* amorphous InGaZnO4 of low density (5.24 g/cm³), Zn atom (bonded to 4 O; to 5 O without the defect; 2.55 Å from the defect) at an O vacancy holding one H (charge -1; as H on metal; the missing O was bonded to 2 In and 1 Zn; nearest metals In at 1.6 Å, In at 1.8 Å, Zn at 2.2 Å, Zn at 2.6 Å and In at 3.4 Å): DFT-r2SCAN (remark: such values missed their lab check; a learned potential made the glass; metals trap two of the electrons, and in HSE06 such forms are almost never as stable as charge +1) zinc-67 quadrupolar coupling C_Q -21.0 MHz, quadrupole asymmetry parameter η 0.39
* amorphous In-Ga-Zn oxide (In:Ga:Zn = 1:3:6), Zn atom (with a share of the trapped electrons; neighbours O at 2.02, 2.05 and 2.12 Å; nearest metal Ga at 2.34 Å; 1.62 Å from the defect) at an O vacancy (charge 0; the missing O was bonded to 1 Ga and 2 Zn; nearest metals Ga at 1.5 Å, Zn at 1.6 Å, Zn at 2.6 Å, Ga at 2.9 Å and Zn at 3.7 Å): DFT-r2SCAN (remark: such values missed their lab check; a learned potential made the glass; includes a lasting rearrangement of the glass) zinc-67 quadrupolar coupling C_Q -22.9 MHz, quadrupole asymmetry parameter η 0.63
* amorphous In-Ga-Zn-O (In:Ga:Zn = 3:1:2), Zn atom (bonded to 5 O; 3.12 Å from the defect) at interstitial H (charge -1; as H on metal; nearest metals Zn at 1.6 Å, In at 2.1 Å, Zn at 2.6 Å, Zn at 2.7 Å and Zn at 3.1 Å): HSE06 on r²SCAN geometries (remark: such values missed their lab check; a learned potential made the glass; usually not the lowest form at this charge) zinc-67 quadrupolar coupling C_Q -20.6 MHz
* amorphous In-Ga-Zn-O (In:Ga:Zn = 2:1:2), Zn atom (bonded to 5 O; to 4 O without the defect; 2.63 Å from the defect) at interstitial H (charge -1; as a hydroxyl; nearest metals Zn at 2.3 Å, Ga at 2.5 Å, Ga at 2.5 Å, Zn at 2.6 Å and Zn at 2.8 Å): HSE06 on r²SCAN geometries (remark: such values missed their lab check; a learned potential made the glass; metals trap two of the electrons, and in HSE06 such forms are almost never as stable as charge +1) zinc-67 quadrupolar coupling C_Q 14.6 MHz
* amorphous In-Ga-Zn oxide (In:Ga:Zn = 2:1:3), Zn atom (bonded to 4 O; 2.59 Å from the defect) at interstitial H (charge -1; as a hydroxyl; nearest metals Ga at 2.4 Å, Zn at 2.5 Å, Zn at 2.5 Å, In at 2.5 Å and Zn at 2.6 Å): LAK on r²SCAN geometries (remark: such values missed their lab check; a learned potential made the glass; it may ionize in a larger cell; metals trap two of the electrons, and in HSE06 such forms are almost never as stable as charge +1; includes a lasting rearrangement of the glass) zinc-67 quadrupolar coupling C_Q -25.9 MHz
* amorphous Ga-Zn-O with Ga:Zn = 1:1, Zn atom (bonded to 5 O at 1.95 to 2.23 Å), quenched, defect-free, sample ID 1: DFT-r2SCAN (remark: such values missed their lab check; a learned potential made the glass) zinc-67 quadrupolar coupling C_Q 13.8 MHz, quadrupole asymmetry parameter η 0.38
* amorphous In-Zn-O with In:Zn = 1:3, Zn atom (bonded to 5 O at 1.97 to 2.29 Å), quenched, defect-free, sample ID 2: r²SCAN with semicore states (remark: such values missed their lab check; a learned potential made the glass; the sign means little, as η is near 1) zinc-67 quadrupolar coupling C_Q 30.2 MHz
* amorphous Ga-Zn-O with Ga:Zn = 1:5, Zn atom (bonded to 4 O and 1 H; to 4 O without the defect; 2.23 Å from the defect) at interstitial H (charge -1; as H on metal; nearest metals Zn at 1.6 Å, Zn at 1.7 Å, Zn at 2.2 Å, Zn at 2.8 Å and Zn at 3.2 Å): HSE06 on r²SCAN geometries (remark: such values missed their lab check; a learned potential made the glass; usually not the lowest form at this charge; includes a lasting rearrangement of the glass) zinc-67 quadrupolar coupling C_Q -26.2 MHz
* amorphous In-Ga-Zn-O (In:Ga:Zn = 2:1:1), Zn atom (neighbours O at 1.89, 1.91 and 2.06 Å; H at 1.66 Å; nearest metal In at 2.88 Å; 1.66 Å from the defect) at an O vacancy holding one H (charge -1; as H on metal; the missing O was bonded to 3 In and 1 Zn; nearest metals Ga at 1.6 Å, In at 1.7 Å, In at 2.4 Å, Zn at 3.0 Å and In at 3.6 Å): DFT-r2SCAN (remark: such values missed their lab check; a learned potential made the glass; metals trap two of the electrons, and in HSE06 such forms are almost never as stable as charge +1) zinc-67 quadrupolar coupling C_Q -24.7 MHz, quadrupole asymmetry parameter η 0.70
* amorphous In-Zn-O with In:Zn = 1:5, Zn atom (bonded to 4 O; 3.62 Å from the defect) at an O vacancy (charge 0; the missing O was bonded to 4 Zn; nearest metals Zn at 1.4 Å, Zn at 1.7 Å, Zn at 2.1 Å, Zn at 2.5 Å and Zn at 3.6 Å): HSE06 on r²SCAN geometries (remark: such values missed their lab check; a learned potential made the glass) zinc-67 quadrupolar coupling C_Q 19.0 MHz
* amorphous In-Ga-Zn-O (In:Ga:Zn = 5:1:3), Zn atom (bonded to 4 O; 3.54 Å from the defect) at an O vacancy holding one H (charge -1; as H on metal; the missing O was bonded to 1 Ga and 2 Zn; nearest metals In at 1.6 Å, In at 1.8 Å, Zn at 1.9 Å, Zn at 3.5 Å and In at 3.6 Å): LAK on r²SCAN geometries (remark: such values missed their lab check; a learned potential made the glass; it may ionize in a larger cell; metals trap two of the electrons, and in HSE06 such forms are almost never as stable as charge +1) zinc-67 quadrupolar coupling C_Q 28.4 MHz
* amorphous In-Zn-O with In:Zn = 1:1, Zn atom (bonded to 4 O; 3.11 Å from the defect) at interstitial H (charge -1; as H on metal; nearest metals Zn at 1.6 Å, In at 2.1 Å, In at 2.3 Å, Zn at 2.6 Å and Zn at 3.1 Å): DFT-r2SCAN (remark: such values missed their lab check; a learned potential made the glass; usually not the lowest form at this charge; includes a lasting rearrangement of the glass) zinc-67 quadrupolar coupling C_Q -24.7 MHz, quadrupole asymmetry parameter η 0.35
* amorphous In-Ga-Zn-O (In:Ga:Zn = 1:3:2), Zn atom (bonded to 4 O; 3.44 Å from the defect) at an O vacancy holding one H (charge +1; as H on metal; the missing O was bonded to 3 Ga and 1 Zn; nearest metals Ga at 1.8 Å, Ga at 2.2 Å, Ga at 2.3 Å, Zn at 2.3 Å and Ga at 2.9 Å): DFT-r2SCAN (remark: such values missed their lab check; a learned potential made the glass) zinc-67 quadrupolar coupling C_Q 43.1 MHz, quadrupole asymmetry parameter η 0.23
* amorphous In-Ga-Zn oxide (In:Ga:Zn = 1:1:2), Zn atom (bonded to 4 O; 2.42 Å from the defect) at interstitial H (charge -1; as a hydroxyl; nearest metals Zn at 2.4 Å, Ga at 2.6 Å, Ga at 2.7 Å, Zn at 3.0 Å and Ga at 3.0 Å): DFT-r2SCAN (remark: such values missed their lab check; a learned potential made the glass; metals trap two of the electrons, and in HSE06 such forms are almost never as stable as charge +1) zinc-67 quadrupolar coupling C_Q 47.3 MHz, quadrupole asymmetry parameter η 0.32
* amorphous In-Ga-Zn-O (In:Ga:Zn = 1:2:1), Zn atom (neighbours O at 1.94, 1.94 and 1.96 Å; H at 1.74 Å; nearest metal Zn at 3.14 Å; 1.74 Å from the defect) at an O vacancy holding one H (charge +1; as H on metal; the missing O was bonded to 1 In, 2 Ga and 1 Zn; nearest metals Zn at 1.9 Å, In at 2.0 Å, Ga at 2.4 Å, Ga at 2.9 Å and Ga at 3.2 Å): HSE06 on r²SCAN geometries (remark: such values missed their lab check; a learned potential made the glass; includes a lasting rearrangement of the glass) zinc-67 quadrupolar coupling C_Q 17.8 MHz, quadrupole asymmetry parameter η 0.47
* amorphous Ga-Zn-O with Ga:Zn = 2:1, Zn atom (bonded to 4 O at 1.88 to 2.20 Å), quenched, defect-free, sample ID 2: LAK on r²SCAN geometries (remark: such values missed their lab check; a learned potential made the glass) zinc-67 quadrupolar coupling C_Q 25.9 MHz
* amorphous In-Ga-Zn-O (In:Ga:Zn = 5:1:6), Zn atom (bonded to 4 O at 1.89 to 2.00 Å), quenched, defect-free, sample ID 4: HSE06 on r²SCAN geometries (remark: such values missed their lab check; a learned potential made the glass) zinc-67 quadrupolar coupling C_Q -14.3 MHz
* amorphous In-Ga-Zn-O (In:Ga:Zn = 1:1:4), Zn atom (bonded to 4 O; 3.47 Å from the defect) at interstitial H (charge +1; as a hydroxyl; nearest metals Zn at 2.3 Å, Zn at 2.4 Å, Zn at 2.4 Å, Zn at 2.6 Å and Zn at 2.7 Å): LAK on r²SCAN geometries (remark: such values missed their lab check; a learned potential made the glass; includes a lasting rearrangement of the glass) zinc-67 quadrupolar coupling C_Q -10.3 MHz
* amorphous In-Zn oxide (In:Zn = 1:2), Zn atom (bonded to 3 O; to 4 O without the defect; 2.28 Å from the defect) at an O vacancy holding one H (charge -1; as H on metal; the missing O was bonded to 1 In and 3 Zn; nearest metals In at 1.9 Å, Zn at 1.9 Å, Zn at 2.3 Å, Zn at 2.4 Å and Zn at 3.6 Å): DFT-r2SCAN (remark: such values missed their lab check; a learned potential made the glass; it may ionize in a larger cell; metals trap two of the electrons, and in HSE06 such forms are almost never as stable as charge +1) zinc-67 quadrupolar coupling C_Q 22.5 MHz, quadrupole asymmetry parameter η 0.86